gas-phase reaction Hf(MeCp)Br3 → Hf(MeCp)Br2 + Br by PBE0-D3(BJ) -> d(Hf-Br) to the leaving ligand in the reactant 2.494 Å, Wiberg-Mayer bond order to the leaving group (total) 1.03, relaxed bond stiffness (inverse compliance) of the bond being cleaved 188 N/m, Q_Bader(L), L = leaving ligand, reactant geometry -0.61 e, electronic dissociation energy to frozen fragments 468 kJ/mol